Simulation summary

* ZnCd$_3$As$_4$O$_{14}$ (C2): r2SCAN meta-GGA (remark: doubtful: the cell and its end members may not have kept one structure) energy of mixing from Zn2As2O7 and Cd2As2O7 in the C2/c structure 1.832 meV/atom